DFT results

According to HSE06 ΔSCF on r²SCAN geometries, the Na_{i}–C_{Si} complex in α-quartz SiO2 (charge +1, atom: Na with 6 O at 2.18 to 2.49 Å and 1 C at 2.72 Å, part of the defect) (remark: such values missed their lab check, which had only other elements) has a Na 1s XPS chemical shift vs. interstitial Na (q = +1) of -0.16 eV.
At the harmonic transition-state theory on r²SCAN+rVV10//rev-vdW-DF2 level, cyclo[C(CHC)CHCHCHCH](ads) + O(ads) → cyclo[C(CHC)CCHCHCH](ads) + OH(ads) on Ir(111) (remark: the same calculation in rev-vdW-DF2 missed its lab check on barriers; the barrier may be too low, as DFT didn't follow the whole path) shows a base-10 logarithm of the per-site forward rate constant in s⁻¹ at 200 °C and unit coverages of -2.3, a base-10 logarithm of the per-site forward rate constant in s⁻¹ at 300 °C and unit coverages of 0.4, a base-10 logarithm of the per-site forward rate constant in s⁻¹ at 400 °C and unit coverages of 2.3 and a log10 of the reverse rate constant in s⁻¹ at 300 °C, per site at unit coverages of 6.8.
According to LAK on r²SCAN geometries, a Zn atom (neighbours O at 1.93, 1.95 and 1.97 Å; nearest metal Zn at 2.74 Å; 1.89 Å from the defect) at an O vacancy (charge +1; the missing O was bonded to 1 In and 2 Zn; nearest metals Zn at 1.7 Å, Zn at 1.9 Å, In at 2.1 Å, Zn at 3.4 Å and Zn at 3.5 Å) in a-InZnO (In:Zn = 1:1) (remark: a learned potential made the glass; this form is never the stable one in HSE06) has a s-like net spin within the atom's PAW radius of 0.024 electrons, a p component of the local spin magnetization in the PAW sphere of 0.037 electrons and a nd↑ − nd↓ in the atom's PAW sphere of 0.005 electrons.
At the r²SCAN+rVV10 level, a vanadium-for-tungsten substitution paired with an adjacent hydrogen adatom in free-standing 2H-phase monolayer WS2 (remark: the same atoms are lower as another defect; such values missed their lab check) shows a trap level Et − Ev (0/-) of 1.80 eV, a trap depth Ec − Et (0/-) of 0.18 eV and a vacuum-referenced (0/-1) charge transition level of -4.16 eV.